{"formula": "a-Si₀.₆₉Ta₀.₃₁O₁.₉₇N₀.₁₃", "xc": "r²SCAN", "remark": "a learned potential made the glass", "calculated gap with tail states [eV]": 3.317}
{"formula": "a-Y₂O₃–Al₂O₃–SiO₂–La₂O₃ (38.4 mol% Y₂O₃, 31.2 mol% Al₂O₃, 21.4 mol% SiO₂, 8.9 mol% La₂O₃)", "xc": "HSE06", "remark": "a learned potential made the glass", "calculated gap with tail states [eV]": 5.356}
{"formula": "a-Al₂O₃–Sc₂O₃–La₂O₃ (65 mol% Al₂O₃, 22 mol% Sc₂O₃, 13 mol% La₂O₃)", "xc": "HSE06", "remark": "a learned potential made the glass", "calculated gap with tail states [eV]": 5.359}
{"formula": "a-SiO₂–Ta₂O₅–Y₂O₃ (65.8 mol% SiO₂, 27.5 mol% Ta₂O₅, 6.7 mol% Y₂O₃)", "xc": "HSE06", "remark": "a learned potential made the glass", "calculated gap with tail states [eV]": 5.115}
{"formula": "amorphous Si81Ta12Ti7 oxide", "xc": "HSE06", "remark": "a learned potential made the glass", "calculated gap with tail states [eV]": 5.342}
{"formula": "amorphous Al50Ta30Si20 oxide", "xc": "HSE06", "remark": "a learned potential made the glass", "calculated gap with tail states [eV]": 5.124}
{"formula": "a-Mg₀.₅₅Si₀.₄₅O₁.₀₂N₀.₂₉", "xc": "HSE06", "remark": "a learned potential made the glass", "calculated gap with tail states [eV]": 4.279}
{"formula": "a-Si₀.₇₈Y₀.₂₂O₀.₉₈N₀.₆", "xc": "r²SCAN", "remark": "a learned potential made the glass", "calculated gap with tail states [eV]": 3.350}
{"formula": "a-SiO₂–La₂O₃–Ta₂O₅–TiO₂ (52.7 mol% SiO₂, 20.3 mol% La₂O₃, 14.9 mol% Ta₂O₅, 12.2 mol% TiO₂)", "xc": "HSE06", "remark": "a learned potential made the glass", "calculated gap with tail states [eV]": 4.834}
{"formula": "a-SiO₂–Ta₂O₅ (92.5 mol% SiO₂, 7.5 mol% Ta₂O₅)", "xc": "r²SCAN", "remark": "a learned potential made the glass", "calculated gap with tail states [eV]": 4.594}
{"formula": "amorphous La55Si36Ti9 oxide", "xc": "HSE06", "remark": "a learned potential made the glass", "calculated gap with tail states [eV]": 5.119}
{"formula": "a-SiO₂–Al₂O₃ (94.2 mol% SiO₂, 5.8 mol% Al₂O₃)", "xc": "HSE06", "remark": "a learned potential made the glass", "calculated gap with tail states [eV]": 6.454}
{"formula": "a-Si₀.₈₆La₀.₁₄O₁.₂N₀.₄₉", "xc": "HSE06", "remark": "a learned potential made the glass", "calculated gap with tail states [eV]": 4.632}
{"formula": "a-Si₀.₈Ta₀.₂O₁.₈N₀.₂", "xc": "HSE06", "remark": "a learned potential made the glass", "calculated gap with tail states [eV]": 4.022}
{"formula": "a-Al₂O₃–SiO₂–Y₂O₃ (48 mol% Al₂O₃, 37.4 mol% SiO₂, 14.6 mol% Y₂O₃)", "xc": "HSE06", "remark": "a learned potential made the glass", "calculated gap with tail states [eV]": 5.526}
{"formula": "a-Si₀.₄₁Al₀.₃₃Ta₀.₂₆O₁.₇₇N₀.₁₃", "xc": "HSE06", "remark": "a learned potential made the glass", "calculated gap with tail states [eV]": 4.322}